rev-vdW-DF2 gives the (0001) surface of alpha-quartz GeO2 (space group P3221) (7.7 Å film) an EA of 5.83 eV.
PBE+D3(BJ) predicts that a neutral Al vacancy defect (4-fold site) in monoclinic LuAlO3 (space group Cm, monoclinic) (vs. pure elements, 30 atoms/cell) (remark: doubtful: it includes the strain energy of another functional's geometry) has a formation enthalpy of 12.13 eV.
DFT (PBE) gives the (110) surface plane of monoclinic In3Sn2 (space group C2/m, monoclinic) (film thickness 13.8 Å) a vacuum work function of 3.94 eV.
MEAM (force field) predicts that the (110) surface plane of orthorhombic MnFeNi2 (space group Pmmm, orthorhombic) (film thickness 6.0 Å) (remark: not the ground state) has a surface energy per unit area of 1.74 J m-2.
SevenNet-l3i5 (machine-learned potential) gives monoclinic CdAuP3 (space group C2/m, monoclinic) an E_f of -0.10 eV/atom.
DFT (PBEsol) gives the (11-20) surface plane of rhombohedral CdSiAs2 (space group R3m, rhombohedral) (film thickness 4.1 Å) an EA of 4.35 eV. Experiment gives CdSiAs2 (chalcopyrite, I-42d) an electron affinity of 3.85 eV.
DFT (PBEsol) predicts that O-site N in rutile SnO2 (substituted fraction x = 1/16) has a theoretical widest band gap in the vicinity of the Fermi level of 0.882 eV and a theoretical E_gap (HOMO-LUMO) of 0.882 eV. When undoped SnO2 (P42/mnm) is measured, the band gap is 3.47 eV (298 K).
DFT (r2SCAN) predicts that Ge-site P in tetragonal Ge2SiC (space group P-4m2, tetragonal) (substituted fraction x = 1/16) has a unit-cell parameter a of 3.573 angstrom, a lattice parameter c of 5.102 angstrom, an avg. dopant–NN distance (4 neighbors) of 2.091 angstrom and a volume change per atom of -0.709 %.
HSE06@PBE gives the (010) surface plane of monoclinic Al2GeSiO7 (space group Cm, monoclinic) (film thickness 11.8 Å) a theoretical E_g of 4.77 eV.
DFT (LDA) gives the (11-20) surface plane of rhombohedral InBP2 (space group R3m, rhombohedral) (film thickness 5.4 Å) (remark: doubtful: it includes the strain energy of another functional's geometry) a surface energy per unit area of 0.31 J m-2.
HSE06@PBE predicts that the (010) surface plane of monoclinic Ge2BiSbTe5 (space group Cm, monoclinic) (film thickness 12.1 Å) has an IP of 4.86 eV.
DFT (PBEsol) predicts that the (11-20) surface plane of hexagonal TaPbSe2 (space group P-6m2, hexagonal) (film thickness 7.0 Å) (remark: doubtful) has an electronic density of states near the Fermi level (within about 0.2 eV) of 0.396 states/eV per atom.